Calculated properties

- LuSc<sub>3</sub>In<sub>4</sub> (space group I4/mmm): WC (remark: doubtful: it includes the strain energy of another functional's geometry) ScIn–LuIn mixing energy (P4/mmm endmembers as reference) 6.485 meV/atom